## Y2AlAs3 (P-6m2)
GGA-PBEsol results
formation energy: -0.94 eV per atom

## Si4Ta2TiZr (Pmm2)
PET-OMat-S (machine-learned potential) results
formation energy: -0.38 eV per atom

## Hf3O8Sn (P-1)
r²SCAN results
formation energy: -3.37 eV per atom

## Ba2O9SrTi3 (Cm)
GGA-PBE results
formation energy: -3.14 eV per atom

## Mn5NiO8 (P1)
PBE+U results
formation energy: -1.89 eV per atom

## rock-salt zinc sulphide
GGA-PBE results
formation energy: -0.51 eV per atom
measured: ZnS (phase not stated): formation enthalpy = -202.9 kJ/mol (298 K)

## Ge2Se3Sn (I4/mmm)
GGA-PBE results
formation energy: -0.27 eV per atom

## KBaI3 (Pnma)
WC results
formation energy: -1.98 eV per atom

## TaSiC2 (P3m1), P3m1 order with 25% unlike pairs
GGA-PBE results
remark: doubtful: it includes the strain energy of another functional's geometry
formation energy: 0.00 eV per atom

## AsPdPtSb (P3m1)
GGA-PBEsol results
remark: doubtful: it includes the strain energy of another functional's geometry
formation energy: -0.33 eV per atom

## AlGaSe3 (C2/m)
AM05 results
remark: doubtful: it includes the strain energy of another functional's geometry
formation energy: -0.62 eV per atom

## α-ditungsten carbide (P-3m1)
r²SCAN results
formation energy: 0.04 eV per atom
measured: formation enthalpy = -26.4 kJ/mol (298 K)

## IrO4Ti (Cmmm)
MACE-MPA-0 (machine-learned potential) results
formation energy: -1.95 eV per atom

## Co3FePd2 (P3m1)
r²SCAN results
remark: doubtful: it includes the strain energy of another functional's geometry
formation energy: 0.07 eV per atom

## aluminum tantalate (I-4m2)
r²SCAN results
remark: doubtful: it includes the strain energy of another functional's geometry
formation energy: -3.16 eV per atom

## AsPPbSi (R3m)
MACE-MPA-0+D3(BJ) (machine-learned potential) results
formation energy: 0.10 eV per atom

## Co9NbTa2 (P4/mmm)
MACE-MPA-0 (machine-learned potential) results
formation energy: -0.21 eV per atom

## Co6LiP4 (P-6m2)
LDA results
remark: doubtful: it includes the strain energy of another functional's geometry
formation energy: -0.78 eV per atom

## HfGeO4 (P21212)
GGA-PBE results
remark: doubtful: it includes the strain energy of another functional's geometry
formation energy: -2.50 eV per atom

## LiMoNbO6 (R3)
GGA-PBEsol results
remark: doubtful: it includes the strain energy of another functional's geometry
formation energy: -2.31 eV per atom

## Ag3Sb (Pm-3m)
PET-OMat-S (machine-learned potential) results
formation energy: 0.01 eV per atom
measured: Ag3Sb (phase not stated): formation enthalpy = -23 kJ/mol (298 K)

## CrN2W (P-62m)
GGA-PBEsol results
formation energy: -0.57 eV per atom

## Hf4Si8Ta3V (Pmm2)
GGA-PBE results
formation energy: -0.34 eV per atom

## Au2In6Sn (P-3m1), P-3m1 configuration, 17% heteroatomic pairs
GGA-PBE results
remark: doubtful: it includes the strain energy of another functional's geometry
formation energy: -0.11 eV per atom